compound & space group & system & theory & remark & result \\
\hline
rhombohedral MoRe3S4Te4 & R3m, No. 160 & phosphorus replacing sulfur (next to 3 Re), 1 in 8 & DFT (r2SCAN) & doubtful & density of states within about 0.4 eV of the Fermi level 0.339 states/eV per atom \\
monoclinic Ti2SiGe & C2/m, No. 12 & neutral titanium on the germanium site, under +2.4% of biaxial strain in the (001) plane (on the ordered crystal's own axes), 36-atom cell & DFT (r2SCAN) & - & density of states within about 0.4 eV of the Fermi level 0.636 states/eV per atom \\
Ag5CuSn2 & Pm & - & DFT (PBE) & - & density of states within about 0.4 eV of the Fermi level 0.261 states/eV per atom \\
hexagonal BaSn5 & P6/mmm, No. 191 & germanium replacing tin (4-fold site), 20% Ge & WC & - & density of states within about 0.4 eV of the Fermi level 0.472 states/eV per atom \\
NbWS4 & - & phosphorus replacing sulfur (next to 1 Nb and 2 W) in a sheet, 4.17% P & GFN1-xTB (tight binding) & - & density of states within about 0.4 eV of the Fermi level 0.620 states/eV per atom \\
L12 YAl3 & Pm-3m, No. 221 & - & optB88-vdW & - & density of states within about 0.4 eV of the Fermi level 0.333 states/eV per atom \\
WTiMo2Te8 & Pm & - & vdW-DF2 & - & density of states within about 0.4 eV of the Fermi level 0.448 states/eV per atom \\
ZrTiN & Pmn21 & - & DFT (PBE) & - & density of states within about 0.4 eV of the Fermi level 0.552 states/eV per atom \\
alpha-AuSe & C2/m, No. 12 & - & DFT-LDA & - & density of states within about 0.4 eV of the Fermi level 0.163 states/eV per atom \\
orthorhombic Ti & Cmcm, No. 63 & - & WC & - & density of states within about 0.4 eV of the Fermi level 1.200 states/eV per atom \\
orthorhombic ZrWSi4 & F222, No. 22 & - & DFT (PBEsol) & - & density of states within about 0.4 eV of the Fermi level 0.317 states/eV per atom \\
monoclinic Si5C & C2/m, No. 12 & magnesium replacing silicon (site 1 of 5), 1 in 20 & DFT (PBE) & - & density of states within about 0.4 eV of the Fermi level 0.157 states/eV per atom \\
tetragonal Fe3Ni2 & P4/mmm, No. 123 & platinum replacing nickel (site 2 of 2), 25% Pt & DFT (PBE) & - & density of states within about 0.4 eV of the Fermi level 0.854 states/eV per atom; spin polarisation near the Fermi level -51.78 %; net spin moment of the cell 18.24 μB; largest spin moment on one atom 2.718 μB \\
trigonal TaSiC2 & P3m1, No. 156 & phosphorus replacing carbon (site 1 of 6), 1 in 24 & DFT (r2SCAN) & - & density of states within about 0.4 eV of the Fermi level 0.141 states/eV per atom \\
rhombohedral Li2Si & R-3m, No. 166 & - & WC & - & density of states within about 0.4 eV of the Fermi level 0.183 states/eV per atom \\
TiRuGe & P4/nmm & Zn substituting for Ge, 1 in 8 & rev-vdW-DF2 & - & density of states within about 0.4 eV of the Fermi level 0.578 states/eV per atom \\
A15 Ta3Ge & Pm-3n, No. 223 & - & DFT-LDA & doubtful & density of states within about 0.4 eV of the Fermi level 0.910 states/eV per atom \\
rhombohedral LiAgBi2O6 & R3, No. 146 & - & DFT (PBEsol) & - & density of states within about 0.4 eV of the Fermi level 0.401 states/eV per atom \\
cubic Ag3AsS4 & P-43m, No. 215 & germanium replacing arsenic, 1 in 4 & DFT (PBE) & doubtful & density of states within about 0.4 eV of the Fermi level 0.244 states/eV per atom \\
trigonal Ti2TaN3 & P-3m1, No. 164 & - & SCAN & - & density of states within about 0.4 eV of the Fermi level 0.409 states/eV per atom \\
monoclinic SiGe & C2/c, No. 15 & neutral germanium vacancy defect, 32-atom cell & DFT-LDA & - & density of states within about 0.4 eV of the Fermi level 0.208 states/eV per atom \\
Mo2SeTe3 & Pm & Bi substituting for Te (site 3 of 6), 8.33% Bi & DFT-LDA & - & density of states within about 0.4 eV of the Fermi level 0.373 states/eV per atom \\
L10 NiCu & - & neutral nickel on the copper site, 32-atom cell & DFT (PBEsol) & doubtful & density of states within about 0.4 eV of the Fermi level 1.147 states/eV per atom; spin polarisation near the Fermi level -19.44 %; net spin moment of the cell 3.104 μB \\
rhombohedral ZnAl & R-3m, No. 166 & silicon replacing aluminum, 1 in 16 & DFT (PBE) & - & density of states within about 0.4 eV of the Fermi level 0.341 states/eV per atom \\
MoCrC2 & P63/mmc & - & DFT-LDA & - & density of states within about 0.4 eV of the Fermi level 0.377 states/eV per atom \\
Heusler MnFe2Al & - & molybdenum replacing iron, 1 in 16 & DFT (r2SCAN) & not the ground state; doubtful & density of states within about 0.4 eV of the Fermi level 0.931 states/eV per atom; spin polarisation near the Fermi level -43.52 %; net spin moment of the cell 56.94 μB; largest spin moment on one atom 2.792 μB \\
bcc Fe & - & substitutional silver atom, 1 in 32 & DFT-LDA & - & density of states within about 0.4 eV of the Fermi level 1.106 states/eV per atom; spin polarisation near the Fermi level 19.72 %; largest spin moment on one atom 2.239 μB \\
hexagonal TaWSe2Te2 & P-6m2, No. 187 & - & rev-vdW-DF2 & doubtful & density of states within about 0.4 eV of the Fermi level 0.476 states/eV per atom \\
rocksalt HfN & - & sulfur replacing nitrogen, 1 in 16 & DFT (r2SCAN) & - & density of states within about 0.4 eV of the Fermi level 0.289 states/eV per atom \\
orthorhombic HfTiGe2Si2 & F222, No. 22 & neutral silicon vacancy defect, 36-atom cell & DFT (r2SCAN) & - & density of states within about 0.4 eV of the Fermi level 0.408 states/eV per atom \\
monoclinic Pt3LiPd & P2/m, No. 10 & - & LAK & - & density of states within about 0.4 eV of the Fermi level 0.762 states/eV per atom \\
triclinic Si6C4SnGe & P1, No. 1 & - & DFT-LDA & - & density of states within about 0.4 eV of the Fermi level 0.187 states/eV per atom \\